{"formula": "CH2OH adsorbed on Mo(110) with a precoverage of 7.1 CO nm⁻²", "case": "simulation cell of 1.12 nm² in the surface plane", "xc": "RPBE//rev-vdW-DF2", "remark": "the same calculation in rev-vdW-DF2 missed its lab check on clean surfaces", "E_f [CH4(g)/H2O(g)/H2(g) reference] [eV]": 1.73, "ΔE_ads relative to the clean surface (positive = weaker adsorption) [eV]": 0.40}
{"formula": "β-gallium oxide", "sg": "C2/m", "case": "Li incorporated on the Ga sublattice next to S incorporated on the O sublattice, charge 0, Ga position with CN 4 and d(Ga–O) = 1.84–1.87 Å, plus O position with CN 3 and d(O–Ga) = 1.84–1.94 Å", "xc": "r2SCAN meta-GGA", "Bader effective charge of an individual Ga atom at a distance of 3.8 Å from the defect center [e]": 1.88, "Bader effective charge of an individual O atom at a distance of 4.3 Å from the defect center [e]": -1.31, "Bader effective charge of an individual O atom at a distance of 4.4 Å from the defect center [e]": -1.29}
{"formula": "Zn_Ti defect at a depth of 0.6 Å in Si/Ti-terminated C54-TiSi2(131)", "case": "lattice parameters a < b < c", "xc": "RPBE on rescaled rev-vdW-DF2 geometries", "remark": "the same calculation in rev-vdW-DF2 missed its lab check on pure metals", "substitutional energy of Zn at the Ti site (μ_Zn and μ_Ti from the pure solids) [eV]": 2.23, "solute segregation energy (zero at the corresponding site 4.6 Å deep, negative where this site is more stable) [eV]": -0.78}
{"formula": "gas-phase reaction of Al(CH3CH(CH3)O)(CH3)2 with HBr to form Al(CH3CH(CH3)O)(CH3)Br and CH4", "xc": "ωB97M-V//ωB97X-D3(BJ)", "Eckart tunneling correction factor for the highest transition state at 100 °C": 1.2, "Eckart tunneling correction factor for the highest transition state at 200 °C": 1.1, "Eckart tunneling correction factor for the highest transition state at 300 °C": 1.1, "Eckart tunneling correction factor for the highest transition state at 400 °C": 1.1}
{"formula": "Ge(111), with one Br on each top Ge atom", "case": "etch step (*Ge)2GeBr2 + F(g) → (*Ge)GeBr2F + *Ge• (F• breaking the Ge-Ge back bond; once the site has reacted with 1 Br2), 1.25 nm² cell", "xc": "r²SCAN+rVV10", "remark": "an adsorbed atom starts beneath the surface; includes the strain of a crowded layer; other bonds change too", "ΔE_ZPE for the reaction, from isolated reactants to product [eV]": 0.04}
{"formula": "clean (0001) surface of β-Si3N4", "case": "surface N atom (bonded to 3 Si, and to Si of the adsorbate; 0.1 Å below the adsorbate-free surface's top heavy atom) beside intact adsorbed SiH(NMe2)3, 0.67 nm⁻² coverage", "xc": "r²SCAN+rVV10", "remark": "the surface is metastable, as it has a lower form; at best metastable, as a reacted form is lower", "shortest N-Si bond distance [Å]": 1.71, "maximum bond distance r_max(N–Si) [Å]": 1.81, "N–Si bond length to the adsorbate [Å]": 2.22}
{"formula": "aqueous-phase scission of the tin–oxygen bond in Sn(OH)-OSnOH (a molecular model for SnO) by the HF2⁻ ion", "case": "3 additional explicit water molecules, 1 M etchant, pathway in which the metal first binds the incoming group", "xc": "ωB97M-V/C-PCM//B3LYP-D4", "remark": "this method missed its lab check; rough, as its top isn't a saddle; the metal has fewer neighbors than in many solids, so may react far more easily than its film; the metal may hold too few waters; ωB97M-V's barriers on metals are below measured ones; forms with a further bridge, which can be much lower, were left out", "Gibbs free energy of activation ΔG‡ at 25 °C for the greatest climb from the reactants or any previously reached minimum [kJ/mol]": 36.8, "log10 of the pseudo-first-order Eyring rate constant per bond in s⁻¹ at 25 °C and 1 mol/L etchant": 6.4}
{"formula": "the reaction CH3CCHCCH2* → CH3CCHCCH* + H* on Al-terminated NiAl(100)", "xc": "harmonic transition-state theory on rev-vdW-DF2", "remark": "this method missed its lab check on barriers", "lg(k_fwd/s⁻¹) at 200 °C": 4.0, "lg(k_fwd/s⁻¹) at 300 °C": 5.7, "lg(k_fwd/s⁻¹) at 400 °C": 6.9, "log10(k_rev/s⁻¹) at 300 °C, per site at unit coverages": 4.8}
{"formula": "α-quartz SiO2(10-10) with a vicinal silanol density of 7.6 nm⁻²", "case": "etch step (*O)2SiF2 + H2O(g) → (*O)SiF2(OH) + *OH (H2O breaking the Si-O back bond; once the site has reacted with 1 HF), periodic slab with a lateral area of 1.31 nm²", "xc": "transition-state theory on HSE06-D3(BJ)//r²SCAN+rVV10 with a ωB97M-V cluster correction", "remark": "r2SCAN+rVV10 missed its lab check on barriers; a higher saddle may lie on the way", "log10(r/s⁻¹) for barrier crossing per vacant site from the gas at 1 Torr and 25 °C": -9.9, "log10(r/s⁻¹) for barrier crossing per vacant site from the gas at 1 Torr and 250 °C": -5.1, "log10(r/s⁻¹) for barrier crossing per vacant site from the gas at 1 Torr and 600 °C": -2.4, "log10(k/s⁻¹) for barrier crossing from the adsorbed state at 25 °C": -9.5, "log10(k/s⁻¹) for barrier crossing from the adsorbed state at 250 °C": -0.4, "log10(k/s⁻¹) for barrier crossing from the adsorbed state at 600 °C": 4.4}
{"formula": "AlOs", "sg": "Pm-3m", "case": "Ti solute, Δμi ≤ 0 and vacancy E_f ≥ 0 as the only bounds on the rich limits, no limits from other compounds", "xc": "PBEsol on r²SCAN geometries", "remark": "the same calculation in r2SCAN missed its lab check; this route is in doubt", "equilibrium activation energy for diffusion by the Os vacancy mechanism, relative to its most stable site (Os-rich limit) [eV]": 5.54, "activation energy for Os-vacancy-mediated diffusion at equilibrium under Al-rich conditions, referenced to the most stable site [eV]": 3.44}
{"formula": "reaction Rh(C2H4)2Cp(g) + 5/2 N2H4(g) → Rh(s) + 2 C2H4(g) + 5 HCN(g) + 5 H2(g)", "xc": "r²SCAN+rVV10//rev-vdW-DF2", "remark": "this method missed its lab check, putting depositions too far uphill", "electronic contribution to the reaction energy [eV]": 6.52, "free energy change of the reaction at 200 °C, 1 bar of each gas [eV]": -0.83, "free energy change of the reaction at 300 °C, 1 bar of each gas [eV]": -2.05, "free energy change of the reaction at 400 °C, 1 bar of each gas [eV]": -3.28}
{"formula": "amorphous Ga-Zn-O with Ga:Zn = 2:1", "case": "O atom (bonded to 2 Ga and 1 Zn; 3.53 Å from the defect) at interstitial H (charge -1; as H on metal; nearest metals Ga at 1.6 Å, Zn at 1.8 Å, Zn at 3.0 Å, Ga at 3.4 Å and Ga at 3.4 Å)", "xc": "r2SCAN meta-GGA", "remark": "such values missed their lab check; a learned potential made the glass; usually not the lowest form at this charge", "C_Q(¹⁷O) [MHz]": 5.63, "asymmetry parameter of the nuclear quadrupole interaction": 0.34}
{"formula": "H interstitial near the interfaces of a ZrO2/SiO2/Si(001) gate stack", "case": "0.3 Å on the a-SiO2 side of interface 4, the lower (001) face of Si, +1 state bonded to 1 O, -1 state bonded to 1 Si", "xc": "r2SCAN meta-GGA", "remark": "one site in one model; its depth differs with its charge; the same calculation in HSE06 missed its lab check", "Et − Ev (+1/-1), Si [eV]": 0.21}
{"formula": "diamond cubic Si", "sg": "Fd-3m", "case": "interstitial Co, charge 0, spin 1/2, about D3d symmetry, nucleus: Si with 4 Si at 2.35 to 2.36 Å, 7.05 Å from the atom with the most spin, mean of 12 alike", "xc": "PBEsol on HSE06 geometries", "remark": "not HSE06's ground state; another electronic state than HSE06's; not a gapped ground state in this method", "Voronoi atomic spin population ρ [electrons]": 0.001}
{"formula": "gaseous W(SiMe3)F5", "case": "name: pentafluoro(trimethylsilyl)tungsten", "xc": "G0W0@ωB97X-D3(BJ)//ωB97X-D3(BJ)", "remark": "not checked against measurements", "binding energy of occupied level 19 counted down from the HOMO, degenerate levels counted once [eV]": 18.0, "binding energy of occupied level 20 counted down from the HOMO, degenerate levels counted once [eV]": 22.6, "binding energy of occupied level 21 counted down from the HOMO, degenerate levels counted once [eV]": 23.5, "binding energy of occupied level 22 counted down from the HOMO, degenerate levels counted once [eV]": 36.0, "binding energy of occupied level 23 counted down from the HOMO, degenerate levels counted once [eV]": 36.9}
{"formula": "ordered Hf0.5Zr0.5O2", "sg": "Pc", "case": "N incorporated on the O sublattice next to Y incorporated on the Zr sublattice, polar orthorhombic phase, Hf and Zr in alternate (001) planes, charge +1, spin 1/2, on the O site with 2 Hf and 1 Zr at a mean 2.11 Å, about C1 symmetry, nucleus: Y with 7 O at 2.15 to 3.02 Å and 1 N at 2.62 Å, part of the defect, 2.62 Å from the atom with the most spin", "xc": "HSE06 hybrid DFT", "remark": "the isotropic part lacks core polarization", "⁸⁹Y HFC principal value (smallest in magnitude) [MHz]": -12.9, "intermediate-magnitude principal component of A(⁸⁹Y) [MHz]": -12.9, "⁸⁹Y HFC principal value (largest in magnitude) [MHz]": -21.6}